Computed values

1. a-InGaZnO (In:Ga:Zn = 10:1:1), O atom (bonded to 3 In and 1 Zn; 3.38 Å from the defect) at an O vacancy holding one H (charge +1; as H on metal; the missing O was bonded to 4 In; nearest metals In at 2.1 Å, In at 2.1 Å, In at 2.5 Å, In at 2.9 Å and Zn at 3.7 Å): LAK on r2SCAN geometries (remark: such values missed their lab check; a learned potential made the glass) ¹⁷O C_Q -1.57 MHz
2. a-In-Zn-O (cation ratio In:Zn = 1:5), O atom (bonded to 2 In and 3 Zn; 3.85 Å from the defect) at an O vacancy holding one H (charge +1; as H on metal; the missing O was bonded to 2 In and 2 Zn; nearest metals Zn at 1.9 Å, In at 2.2 Å, In at 2.4 Å, Zn at 2.7 Å and Zn at 3.6 Å): LAK on r2SCAN geometries (remark: such values missed their lab check; a learned potential made the glass) ¹⁷O C_Q -1.01 MHz